| crystal | symmetry | functional | remark | net spin moment [Bohr magnetons per atom] |
|---|---|---|---|---|
| L12 Zn₃Mn | Pm3̄m, no. 221 | PBE | not the ground state | 0.69 |